Formula & Case & Functional & Remark & Bond-stretching force constant k between H and its nearest O neighbor [eV/Å²] & Bond-stretching force constant k between H and its nearest Be neighbor [eV/Å²] & Bond-stretching force constant between hydrogen and each of its 2nd to 4th closest beryllium atoms [eV/Å²] & Bond-stretching force constant between hydrogen and each of its 2nd to 4th closest oxygen atoms [eV/Å²] \\
\hline
wurtzite BeO & interstitial H atom, charge +1 & r²SCAN & rough, as an atom is too loosely held to be harmonic & 48.6 & 3.1 & 1.9 & -0.6 \\